Formula  System  Theory  Remark  Maximum displacement of the host atoms [Å]  Energy penalty for host lattice deformation [eV]
Cl absorbed at a subsurface interstitial site of the Mo/Si-terminated tetragonal MoSi2(110) surface  1.9 Cl/nm², most stable site at a depth of 2.15–4.3 Å  rev-vdW-DF2  metastable, as a structure with a displaced host atom lies over 1 eV lower  1.06  5.67
subsurface S interstitial at the Sc-terminated ScSi(010) surface  axes c < a < b, 1.7 S atoms/nm², most stable site 2.15–4.3 Å below the surface  rev-vdW-DF2  metastable, as a structure with a displaced host atom lies over 1 eV lower  0.27  1.05